## amorphous InGaZnO4 quenched at 270 K/ps, O atom (bonded to 1 In and 3 Zn; 3.09 Å from the defect) at an O vacancy holding two H (charge 0; as two H on metals; the missing O was bonded to 3 Zn; nearest metals Zn at 1.6 Å, Zn at 2.1 Å, Zn at 2.3 Å, Zn at 3.1 Å and In at 3.7 Å)
r²SCAN results
remark: such values missed their lab check; a learned potential made the glass
C_Q(¹⁷O): -1.23 MHz
EFG asymmetry parameter η: 0.75

## amorphous In-Ga-Zn-O (In:Ga:Zn = 1:3:2), O atom (neighbours Ga at 1.85 Å (which has 4 O), Ga at 1.86 Å (4 O), Zn at 2.22 Å (4 O), Zn at 2.24 Å (4 O); 2.52 Å from the defect) at an O vacancy holding one H (charge +1; as H on metal; the missing O was bonded to 1 Ga and 3 Zn; nearest metals Ga at 1.7 Å, Zn at 2.1 Å, Zn at 2.1 Å, Zn at 2.3 Å and Ga at 3.0 Å)
LAK on r²SCAN geometries results
remark: such values missed their lab check; a learned potential made the glass
C_Q(¹⁷O): 3.45 MHz
EFG asymmetry parameter η: 0.71

## amorphous In-Ga-Zn-O (In:Ga:Zn = 3:1:2), O atom (bonded to 3 In and 1 Zn; 3.76 Å from the defect) at an O vacancy holding one H (charge +1; as H on metal; the missing O was bonded to 2 In and 1 Ga; nearest metals Ga at 1.8 Å, In at 2.2 Å, In at 2.4 Å, Ga at 3.4 Å and Zn at 3.5 Å)
LAK on r²SCAN geometries results
remark: such values missed their lab check; a learned potential made the glass; the sign means little, as η is near 1
C_Q(¹⁷O): -1.62 MHz

## amorphous In-Ga-Zn-O (In:Ga:Zn = 4:2:3), O atom (bonded to 2 In, 1 Ga and 1 Zn; 3.55 Å from the defect) at interstitial H (charge +1; as a hydroxyl; nearest metals Zn at 2.4 Å, In at 2.5 Å, Zn at 2.6 Å, In at 2.7 Å and Ga at 3.0 Å)
LAK on r²SCAN geometries results
remark: such values missed their lab check; a learned potential made the glass
C_Q(¹⁷O): 2.29 MHz

## amorphous In-Zn oxide (In:Zn = 1:3), O atom (bonded to 4 Zn; 2.56 Å from the defect) at interstitial H (charge -1; as H on metal; nearest metals Zn at 1.7 Å, Zn at 1.7 Å, Zn at 2.5 Å, Zn at 2.7 Å and Zn at 2.8 Å)
HSE06 on r²SCAN geometries results
remark: such values missed their lab check; a learned potential made the glass; usually not the lowest form at this charge
C_Q(¹⁷O): 2.39 MHz

## amorphous In-Ga-Zn-O (In:Ga:Zn = 1:1:2), O atom (neighbours Ga at 1.87 Å (which has 4 O), Zn at 1.96 Å (4 O), Zn at 1.99 Å (4 O), Zn at 2.12 Å (4 O); 3.94 Å from the defect) at an O vacancy (charge +2; the missing O was bonded to 2 In and 2 Zn; nearest metals In at 2.0 Å, Zn at 2.4 Å, In at 2.5 Å, Zn at 3.2 Å and Zn at 3.3 Å)
LAK on r²SCAN geometries results
remark: such values missed their lab check; a learned potential made the glass; includes a lasting rearrangement of the glass
C_Q(¹⁷O): -2.73 MHz
EFG asymmetry parameter η: 0.56

## amorphous In-Ga-Zn-O (In:Ga:Zn = 2:1:3), O atom (bonded to 3 In and 1 Zn at 2.07 to 2.24 Å), quenched sample no. 1, free of defects
r²SCAN results
remark: such values missed their lab check; a learned potential made the glass
C_Q(¹⁷O): 3.04 MHz
EFG asymmetry parameter η: 0.64

## amorphous In-Ga-Zn-O (In:Ga:Zn = 2:2:1), O atom (bonded to 3 In at 2.07 to 2.12 Å), quenched sample no. 2, free of defects
r²SCAN results
remark: such values missed their lab check; a learned potential made the glass
C_Q(¹⁷O): 2.71 MHz
EFG asymmetry parameter η: 0.28

## amorphous In-Ga-Zn-O (In:Ga:Zn = 1:3:6), O atom (bonded to 1 Ga and 3 Zn at 1.87 to 2.03 Å), quenched sample no. 2, free of defects
LAK on r²SCAN geometries results
remark: such values missed their lab check; a learned potential made the glass; the sign means little, as η is near 1
C_Q(¹⁷O): -1.38 MHz

## amorphous In-Ga-O with In:Ga = 1:1, O atom (bonded to 1 In and 2 Ga at 1.85 to 2.14 Å), quenched sample no. 3, free of defects
HSE06 on r²SCAN geometries results
remark: such values missed their lab check; a learned potential made the glass
C_Q(¹⁷O): 5.91 MHz

## amorphous In-Zn-O with In:Zn = 2:1, O atom (bonded to 3 In and 1 Zn; 3.50 Å from the defect) at interstitial H (charge +1; as a hydroxyl; nearest metals In at 2.4 Å, In at 2.7 Å, In at 2.8 Å, In at 2.9 Å and In at 3.3 Å)
HSE06 on r²SCAN geometries results
remark: such values missed their lab check; a learned potential made the glass
C_Q(¹⁷O): -0.90 MHz

## amorphous In-Ga oxide (In:Ga = 1:5), O atom (bonded to 1 In and 2 Ga; 3.40 Å from the defect) at an O vacancy (charge +2; the missing O was bonded to 3 Ga; nearest metals Ga at 2.1 Å, Ga at 2.6 Å, Ga at 2.7 Å, Ga at 3.1 Å and Ga at 3.4 Å)
r²SCAN results
remark: such values missed their lab check; a learned potential made the glass; includes a lasting rearrangement of the glass
C_Q(¹⁷O): 6.02 MHz
EFG asymmetry parameter η: 0.59